* wurtzite aluminum nitride, substitutional carbon on the nitrogen site neighboring substitutional magnesium on the aluminum site, charge -1, spin 1/2, about C3v symmetry, nucleus: Al with 4 N at 1.88 to 1.90 Å, 4.25 Å from the atom with the most spin, mean of 6 alike: DD-PBE0 on HSE06 geometries quadrupole coupling eQVzz/h of ²⁷Al 1.84 MHz, net spin on the atom (in its Voronoi cell) 0.002 electrons
* α-alumina, substitutional carbon on the oxygen site neighboring substitutional carbon on the oxygen site, charge 0, spin 1, about C1 symmetry, nucleus: Al with 5 O at 1.86 to 2.06 Å, 3.28 Å from the atom with the most spin: DD-PBE0 on HSE06 geometries quadrupole coupling eQVzz/h of ²⁷Al -5.10 MHz, net spin on the atom (in its Voronoi cell) 0.058 electrons